Computed values

Sc2Ir5CoB2 (space group P4/mbm)
functional: PBE
largest single-site spin moment (m_max): 1.980 μB

Cs2Rb2Co2O5 (space group C2/c)
functional: r2SCAN
largest single-site spin moment (m_max): 2.810 μB

Sr2MnO4 (space group I4/mmm), +3.38% shear strain between [100] and [001]
functional: LDA
largest single-site spin moment (m_max): 2.398 μB
strain-induced change in total energy: 3.190 meV per atom
shear stress component: 2.490 GPa
measured: unstrained Sr2MnO4 (K2NiF4 type, I4/mmm): ordered moment 2.42 μB (for Mn, along c, neutron diffraction)

KTlCr2F6 (space group Fm-3m), +2% biaxial strain in the (001) plane
functional: AM05
largest single-site spin moment (m_max): 3.707 μB
strain-induced change in total energy: 4.359 meV per atom
⟨σ∥⟩ (tension positive): 2.487 GPa

chromium phosphorus tetrasulfide, two-dimensional (2D) nanosheet
functional: rSCAN
largest single-site spin moment (m_max): 2.941 μB

RhPt2Pd2Au3 (space group P2/m)
functional: TPSS
remark: doubtful
largest single-site spin moment (m_max): 0.837 μB

V4Cr2Co3O18 (space group P-1)
functional: PBE+U
largest single-site spin moment (m_max): 2.900 μB

ScVNbO6 (space group P-1)
functional: PBE+U
largest single-site spin moment (m_max): 1.030 μB